Task: estimate the HSE06 result for NiTc2O8 (C2/m).
Answer: theoretical min. direct gap 4.00 eV

Q: What does HSE06 give for C₉H₁₀AsNO₄ (P1̄)?
A: The theoretical min. direct gap is 3.99 eV and the theoretical E_gap with SO coupling is 3.97 eV.